1. amorphous In-Ga-Zn oxide (In:Ga:Zn = 1:1:2), O atom (bonded to 1 In, 1 Ga and 1 Zn; 3.13 Å from the defect) at an O vacancy (charge 0; the missing O was bonded to 1 In and 2 Zn; nearest metals Zn at 1.6 Å, Zn at 1.6 Å, In at 2.1 Å, Zn at 2.8 Å and In at 3.0 Å): LAK on r²SCAN geometries (remark: such values missed their lab check; a learned potential made the glass) ¹⁷O quadrupolar coupling constant C_Q -4.96 MHz
2. gas-phase reaction Si(CH3)3(NHSi(CH3)3) + Si(NH2)(OSiH3)3 → Si(CH3)3(NH2) + Si(CH3)3(NHSi(OSiH3)3), second reactant: a molecular model of an amino group on oxide; surface modeled: silicon oxynitride: PW6B95-D3(BJ)//ωB97X-D3(BJ) (remark: not checked against measurements) 298 K reaction enthalpy -6.6 kJ/mol
3. HfO2/SiO2 (La-doped) on Si(001), Si atom (bonded to 1 O at 1.64 Å, 1 Cl at 2.04 Å and 2 Si at 2.36 to 2.37 Å; bonded to the added Cl; 0.5 Å into the Si from the Si/SiO2 interface at the channel's lower face) at a Si dangling bond (backed by two Si and one O) with added Cl (charge 0; 0.4 Å into the amorphous SiO2 from the Si/SiO2 interface at the channel's lower face) in a stack: hybrid DFT (HSE06) (remark: one small model of the interface) ground-state IAO charge of Si 0.86 e
4. cassiterite (SnO2), gold substituting for tin (Au_Sn), charge 0, spin 1/2, about C2h symmetry, nucleus: Sn with 6 O at 2.05 to 2.07 Å, 5.73 Å from the atom with the most spin, mean of 4 alike: PBEsol on HSE06 geometries (remark: the isotropic part lacks core polarization) ¹¹⁹Sn isotropic hyperfine parameter 6.02 MHz, anisotropic ¹¹⁹Sn hyperfine coupling constant b (A∥ = a + 2b) 0.34 MHz